KCu4S3 [P4/mmm] by r²SCAN → width of the clear window above the lowest plasmon 0.24 eV, width of the hyperbolic range of photon energy 0.00 eV, chroma C* 7, lightness L* 51, redness a* -7, yellowness b* 2
LiInI [P4/nmm] by r2SCAN+rVV10 → width of the clear window above the lowest plasmon 0.00 eV, width of the hyperbolic range of photon energy 1.19 eV, chroma C* 9, lightness L* 76, redness a* 0.00, yellowness b* -9
LiMg2Pd3Sb3 [Imm2] by r²SCAN → width of the clear window above the lowest plasmon 0.00 eV, width of the hyperbolic range of photon energy 0.00 eV, chroma C* 69, lightness L* 81, redness a* 13, yellowness b* 68
TaNBr [Pmmn] by r2SCAN+rVV10 → width of the clear window above the lowest plasmon 0.59 eV, width of the hyperbolic range of photon energy 2.46 eV, chroma C* 16, lightness L* 73, redness a* -6, yellowness b* 15
K3Cu4Se4 [P-6m2] by r2SCAN+rVV10 → width of the clear window above the lowest plasmon 1.38 eV, width of the hyperbolic range of photon energy 0.98 eV, chroma C* 13, lightness L* 39, redness a* -3, yellowness b* -13
Li5Zr2N4 [P-3m1] by r²SCAN → width of the clear window above the lowest plasmon 1.48 eV, width of the hyperbolic range of photon energy 0.88 eV, chroma C* 10, lightness L* 49, redness a* -1, yellowness b* -10
Li2RaBi2 [P4/nmm] by r2SCAN+rVV10 → width of the clear window above the lowest plasmon 0.25 eV, width of the hyperbolic range of photon energy 1.19 eV, chroma C* 27, lightness L* 51, redness a* 20, yellowness b* -18
SrCu2O3 [Pmmm] by r²SCAN → width of the clear window above the lowest plasmon 0.00 eV, width of the hyperbolic range of photon energy 2.20 eV, chroma C* 15, lightness L* 62, redness a* 3, yellowness b* 15
AgBr8 [C2/m] by r²SCAN → width of the clear window above the lowest plasmon 0.28 eV, width of the hyperbolic range of photon energy 0.65 eV, chroma C* 11, lightness L* 64, redness a* -4, yellowness b* 10
BaCuSi [P63/mmc] by r²SCAN → width of the clear window above the lowest plasmon 0.00 eV, width of the hyperbolic range of photon energy 0.10 eV, chroma C* 36, lightness L* 81, redness a* -9, yellowness b* 35
NbMoS4 [P-6m2] by r²SCAN → width of the clear window above the lowest plasmon 0.17 eV, width of the hyperbolic range of photon energy 0.29 eV, chroma C* 9, lightness L* 66, redness a* 0.00, yellowness b* -9
Sr2TaReO6 [Fm-3m] by r²SCAN → width of the clear window above the lowest plasmon 1.03 eV, width of the hyperbolic range of photon energy 0.00 eV, chroma C* 30, lightness L* 51, redness a* 0.00, yellowness b* -30